First-principles data

ωB97M(2)//PBE0-D3(BJ) predicts that the gas-phase reaction Cu(hfac)2 → Cu(hfac) + hfac (hfac: hexafluoroacetylacetonate) (remark: not checked against measurements) has a reaction enthalpy at 298 K of 288.2 kJ/mol.

r2SCAN-D4//ωB97X-D3(BJ) gives the reaction ScCl₃(g) + Si₂H₆(g) → Sc(SiH₃)Cl₂(g) + SiH₃Cl(g) (remark: not checked against measurements) a reaction enthalpy at 298 K of 140.6 kJ/mol.

PBE0-D3(BJ) predicts that the gas-phase reaction SiHCl3 + HF → SiHFCl2 + HCl has a reaction enthalpy at 298 K of -40.9 kJ/mol and a reaction entropy at 298 K and 1 bar of 10 J/(mol K).

CCSD(T)//ωB97X-D3(BJ) predicts that TiCl₄ + (CH₃)₂NNH₂ → Ti(CH₃N(CH₃)NH)Cl₃ + HCl (protonolysis, gas phase) (remark: the same calculation in ωB97M-V missed its lab check on transition metals' reaction enthalpies) has a reaction enthalpy at 298 K of -18.3 kJ/mol.

CCSD(T)//ωB97X-D3(BJ) gives the addition channel of the gas-phase MoO₂Cl₂ + HCl reaction leading to MoO(OH)Cl₃ (remark: not checked against measurements) a reaction enthalpy at 298 K of 25.5 kJ/mol.

CCSD(T)//PBE0-D3(BJ) gives the gas-phase reaction SeH(OtBu) → SeH(OH) + Me2C=CH2 (remark: not checked against measurements) a reaction enthalpy at 298 K of 71.5 kJ/mol.

r2SCAN-D4//ωB97X-D3(BJ) predicts that SiH(CH₃)₃ + OH → SiH(CH₂)(CH₃)₂ + H₂O (abstraction, gas phase) has a reaction enthalpy at 298 K of -73.3 kJ/mol.

PW6B95-D3(BJ)//ωB97X-D3(BJ) predicts that SiCl(CH₃)₃ + SiH₃ → Si(CH₃)₃ + SiH₃Cl (abstraction, gas phase) has a reaction enthalpy at 298 K of 35.4 kJ/mol.

rev-vdW-DF2//PBE0-D3(BJ) predicts that the gas-phase reaction Al(acac)Cl2 → AlCl2 + acac (acac: acetylacetonate) (remark: not checked against measurements) has a reaction enthalpy at 298 K of 555.1 kJ/mol.

ωB97M-V//ωB97X-D3(BJ) (ωB97X-V for some structures) gives the gas-phase reaction Ru(C6H6) + Si(OH)(NH2)3 → RuH(OSi(NH2)3)(C6H6) (second reactant: a molecular model of a silanol on nitride; surface modeled: silicon nitride) (remark: not checked against measurements) a reaction enthalpy at 298 K of -145.1 kJ/mol, a Gibbs energy of reaction at 100 °C and 1 bar of -75.7 kJ/mol, a Gibbs energy of reaction at 200 °C and 1 bar of -55.9 kJ/mol, a Gibbs energy of reaction at 300 °C and 1 bar of -36.0 kJ/mol and a Gibbs energy of reaction at 400 °C and 1 bar of -16.1 kJ/mol.

r2SCAN-D4//ωB97X-D3(BJ) predicts that the reaction CuCl(g) + SiH₄(g) → Cu(SiH₃)(g) + HCl(g) (remark: not checked against measurements) has a reaction enthalpy at 298 K of 49.0 kJ/mol.

ωB97M-V//PBE0-D3(BJ) predicts that the gas-phase reaction Ni(tmeda)Cl2 → NiCl2 + tmeda (tmeda: tetramethylethylenediamine) (remark: not checked against measurements; unsure, as CCSD(T) disagrees) has a reaction enthalpy at 298 K of 231.9 kJ/mol.